compound & space group & system & theory & result \\
\hline
BeCN2 & I-4m2 & +3% biaxial strain in the (001) plane & optB86b-vdW & calculated bandgap 3.77 eV \\
K2Ca2BiAs & P4mm, No. 99 & under biaxial strain of -0.75% in the (001) plane & DD-r²SCANH & calculated bandgap 2.20 eV \\
HfZrPtSe6 & P3m1, No. 156 & under biaxial strain of +0.5% in the (0001) plane & optPBE-vdW & strain energy E_s 0.506 meV atom⁻¹; mean in-plane normal stress in the tension-positive convention 0.664 GPa \\
Zr2Co2Ag & Immm, No. 71 & under biaxial strain of -0.75% in the (001) plane & PBEsol & lowest optical phonon frequency at Γ (imaginary shown as negative) 110.1 cm-1 \\